Formula & Space group & Functional & Remark & Result \\
\hline
SnTe(100) (Fm-3m) on top of Rb$_{2}$CaH$_{4}$(001) (I4/mmm) & - & r²SCAN+rVV10 & - & work of separation per unit area 0.357 J/m^2; shortest interatomic distance across the interface 2.91 Å; interface dipole (ID) 1.84 eV \\
Pb(111) (Fm-3m) on top of MgO(100) (Fm-3m) & - & r²SCAN+rVV10 & this method failed a lab check: work of separation & work of separation per unit area 0.464 J/m^2 \\
magnesium niobium nitride (MgNb$_{2}$N$_{2}$) & P-3m1 & vdW-DF-cx & - & formation energy from the elements -0.9 eV atom⁻¹ \\
AgInS$_{2}$(101) (I-42d) covered by CaS(100) (Fm-3m) & - & r²SCAN+rVV10 with HSE06 band edges & - & valence-band offset (film minus the substrate) -0.339 eV; conduction-band offset (film minus the substrate) 1.60 eV \\
zirconium beryllium boride (Zr$_{13}$Be$_{4}$B$_{22}$) & P-6 & r2SCAN & - & cell volume per atom 11 Å³ per atom \\
SnS(100) (Pnma) on top of TlF(100) (Pbcm) & - & r²SCAN+rVV10 & - & work of separation per unit area 0.286 J/m^2; shortest interatomic distance across the interface 3.47 Å; interface dipole (ID) 0.209 eV \\
Eu/GaP(001) contact & - & r²SCAN with HSE06 band edges & this method failed a lab check: a barrier's change between two contacts on one III–V crystal; this method failed a lab check: a barrier's change between two nitrides or other such compounds on Si or Ge & n-type barrier height 0.944 eV; p-type barrier height 1.29 eV \\
Pm-3m BaNbO3(100) on P21/m MoTe2(001) & - & r²SCAN+rVV10 & - & work of separation per unit area 1.08 J/m^2; shortest interatomic distance across the interface 3.28 Å; Φ(film) − Φ(substrate) -2.59 eV \\
junction between InAs and AlAsSb (Sb content 50%), (001) orientation, at the in-plane lattice constant of InP & - & HSE06 + spin-orbit coupling & - & conduction-band offset (second layer minus the first layer) 1.08 eV; valence-band offset (first layer minus the second layer) 0.165 eV; calculated band gap of the first layer 0.319 eV; calculated band gap of the second layer 1.57 eV \\
InTaO$_{4}$(11-1) (P2/c) covered by ZrO$_{2}$(11-1) (P2$_{1}$/c) & - & r²SCAN+rVV10 with HSE06 band edges & - & valence-band offset (film minus the substrate) 0.717 eV; conduction-band offset (film minus the substrate) 0.559 eV \\
BeB12N2 & C2/c & r2SCAN & - & ε$_{∞}$ (r2SCAN) 6.42 \\
film of AuW on a-HfO$_{2}$ & - & r2SCAN & a learned potential made the glass & Φ$_{m}$,vac (separated metal slab) 4.58 eV; work of separation with slabs frozen at the interface geometry 0.936 J/m^2 \\